Calculated properties

compound, space group, case, theory, remark, ²⁷Al Fermi contact coupling A_iso [MHz], ²⁷Al anisotropic hyperfine constant b (A∥ = a + 2b) [MHz]
wurtzite AlN, P6₃mc, "substitutional O on the N site next to substitutional Zr on the Al site, charge -1, spin 1/2, about Cs symmetry, nucleus: Al with 4 N at 1.88 to 1.90 Å, 5.32 Å from the atom with the most spin, mean of 2 alike", PBEsol on HSE06 geometries, the isotropic part lacks core polarization, 15.9, 0.88